Simulation summary

In₃Al₂N₃P₂ (010) [Cm], 7.2 Å thin film by HSE06 -> theoretical minimum direct band gap 2.056 eV
ordered InP₀.₂₅As₀.₂₅Sb₀.₅ [Amm2], Te atom occupying an As lattice site, 1 out of 4 by r2SCAN+SOC (remark: doubtful) -> substitution energy E_sub 0.31 eV
Cs₂PdH₄ [P4₂/mnm] by HSE06 -> theoretical band gap Eg 4.17 eV
Hf6CN [P-31c], neutral C interstitial, 32-atom cell by PBEsol -> N(E) within ~0.4 eV of EF 0.742 states/eV per atom